Calculated properties

## hexagonal-diamond Ge, +1.2% shear strain between [11-20] and [0001]
DFT (PBEsol) results
lowest Γ-point phonon frequency excluding acoustic modes (imaginary reported as negative): 48.69 cm⁻¹